Formula  System  Functional  Remark  Initial-state In 1s binding-energy shift (relative to its element's mean in the defect-free film) [eV]  Initial-state In 1s binding-energy shift (relative to the same atom without the defect) [eV]
amorphous oxide of In and Ga in the atomic ratio 3:1  In atom (bonded to 7 O; to 6 O without the defect; 3.54 Å from the defect) at interstitial H (charge -1; as a hydroxyl; nearest metals In at 2.6 Å, In at 2.6 Å, In at 2.6 Å, In at 2.8 Å and In at 3.1 Å)  r²SCAN  not checked against measurements; a learned potential made the glass; it may ionize in a larger cell; metals trap two of the electrons, and in HSE06 such forms are almost never as stable as charge +1; includes a lasting rearrangement of the glass; without the cell's charged background, about 0.2 eV higher per unit of positive charge; with the core hole its sign may differ  0.08  -0.22
a-In–Ga–Zn–O with cation ratio In:Ga:Zn = 2:3:1  In atom (with a share of the trapped electrons; neighbours O at 2.10, 2.14, 2.25 and 2.41 Å; nearest metal Ga at 2.60 Å; 4.86 Å from the defect) at interstitial H (charge -1; as a hydroxyl; nearest metals Ga at 2.5 Å, In at 2.5 Å, Ga at 2.6 Å, Ga at 3.0 Å and Ga at 3.0 Å)  r²SCAN  not checked against measurements; a learned potential made the glass; it may ionize in a larger cell; metals trap two of the electrons, and in HSE06 such forms are almost never as stable as charge +1; without the cell's charged background, about 0.2 eV higher per unit of positive charge; with the core hole its sign may differ  -0.02  -0.48
amorphous In-Ga-Zn oxide (In:Ga:Zn = 4:1:1)  In atom (bonded to 5 O; to 6 O without the defect; 2.15 Å from the defect) at an O vacancy (charge 0; the missing O was bonded to 3 In and 1 Zn; nearest metals Zn at 1.9 Å, In at 2.0 Å, In at 2.1 Å, In at 2.3 Å and In at 3.7 Å)  r²SCAN  not checked against measurements; a learned potential made the glass; it may ionize in a larger cell; with the core hole its sign may differ  -0.25  0.55
a-In–Ga–Zn–O with cation ratio In:Ga:Zn = 10:1:1  In atom (bonded to 5 O and 1 H; to 6 O without the defect; 2.19 Å from the defect) at interstitial H (charge -1; as H on metal; nearest metals In at 1.9 Å, In at 2.2 Å, In at 2.6 Å, In at 3.2 Å and In at 3.3 Å)  r²SCAN  not checked against measurements; a learned potential made the glass; usually not the lowest form at this charge; without the cell's charged background, about 0.2 eV higher per unit of positive charge; with the core hole its sign may differ  -0.11  -0.10
amorphous oxide of In and Zn in the atomic ratio 1:1  In atom (bonded to 5 O; 2.87 Å from the defect) at interstitial H (charge -1; as H on metal; nearest metals In at 2.0 Å, In at 2.0 Å, Zn at 2.8 Å, In at 2.9 Å and In at 3.8 Å)  r²SCAN  not checked against measurements; a learned potential made the glass; usually not the lowest form at this charge; without the cell's charged background, about 0.2 eV higher per unit of positive charge; with the core hole its sign may differ  0.05  0.12
amorphous In-Ga oxide (In:Ga = 1:1)  In atom (with a share of the trapped electrons; neighbours O at 2.24, 2.30, 2.51 and 2.54 Å; nearest metal Ga at 3.23 Å; 3.88 Å from the defect) at interstitial H (charge -1; as a hydroxyl; nearest metals Ga at 2.4 Å, In at 2.6 Å, In at 2.7 Å, Ga at 2.8 Å and Ga at 2.9 Å)  r²SCAN  not checked against measurements; a learned potential made the glass; the structure isn't a minimum in HSE06; metals trap two of the electrons, and in HSE06 such forms are almost never as stable as charge +1; includes a lasting rearrangement of the glass; without the cell's charged background, about 0.2 eV higher per unit of positive charge; with the core hole its sign may differ  0.49  -0.14
amorphous InGaZnO4 of low density (4.75 g/cm³)  In atom (bonded to 5 O; 3.86 Å from the defect) at interstitial H (charge -1; as a hydroxyl; nearest metals Ga at 2.3 Å, Zn at 2.4 Å, In at 2.6 Å, Zn at 2.9 Å and In at 3.0 Å)  r²SCAN  not checked against measurements; a learned potential made the glass; metals trap two of the electrons, and in HSE06 such forms are almost never as stable as charge +1; without the cell's charged background, about 0.2 eV higher per unit of positive charge; with the core hole its sign may differ  0.65  -0.06
amorphous oxide of In and Zn in the atomic ratio 1:2  In atom (bonded to 5 O; to 6 O without the defect; 2.42 Å from the defect) at an O vacancy holding one H (charge +1; as H on metal; the missing O was bonded to 2 In and 2 Zn; nearest metals Zn at 2.0 Å, Zn at 2.1 Å, In at 2.1 Å, In at 2.4 Å and Zn at 3.4 Å)  r²SCAN  not checked against measurements; a learned potential made the glass; without the cell's charged background, about 0.2 eV higher per unit of positive charge; with the core hole its sign may differ  0.28  0.48
a-In–Ga–Zn–O with cation ratio In:Ga:Zn = 4:2:3  In atom (bonded to 5 O; 3.19 Å from the defect) at an O vacancy holding one H (charge -1; as H on metal; the missing O was bonded to 2 In and 1 Ga; nearest metals Ga at 1.7 Å, In at 2.1 Å, Zn at 2.7 Å, In at 3.4 Å and Zn at 3.5 Å)  r²SCAN  not checked against measurements; a learned potential made the glass; it may ionize in a larger cell; metals trap two of the electrons, and in HSE06 such forms are almost never as stable as charge +1; includes a lasting rearrangement of the glass; without the cell's charged background, about 0.2 eV higher per unit of positive charge; with the core hole its sign may differ  0.26  0.14
amorphous oxide of In and Zn in the atomic ratio 2:1  In atom (bonded to 5 O; 3.60 Å from the defect) at an O vacancy holding two H (charge 0; as two H on metals; the missing O was bonded to 4 In; nearest metals In at 2.1 Å, In at 2.2 Å, In at 2.7 Å, In at 3.0 Å and In at 3.5 Å)  r²SCAN  not checked against measurements; a learned potential made the glass; the structure isn't a minimum in HSE06; with the core hole its sign may differ  0.25  0.13
non-crystalline In₂O₃  In atom (bonded to 5 O; 2.67 Å from the defect) at interstitial H (charge -1; as a hydroxyl; nearest metals In at 2.7 Å, In at 2.7 Å, In at 2.8 Å, In at 3.0 Å and In at 3.1 Å)  r²SCAN  not checked against measurements; a learned potential made the glass; it may ionize in a larger cell; metals trap two of the electrons, and in HSE06 such forms are almost never as stable as charge +1; without the cell's charged background, about 0.2 eV higher per unit of positive charge; with the core hole its sign may differ  0.42  0.24
a-In–Ga–Zn–O with cation ratio In:Ga:Zn = 2:1:1  In atom (bonded to 5 O; 3.53 Å from the defect) at an O vacancy (charge +2; the missing O was bonded to 2 In and 1 Zn; nearest metals In at 2.2 Å, Zn at 2.4 Å, In at 2.4 Å, In at 3.1 Å and Zn at 3.2 Å)  r²SCAN  not checked against measurements; a learned potential made the glass; without the cell's charged background, about 0.2 eV higher per unit of positive charge; with the core hole its sign may differ  0.05  -0.22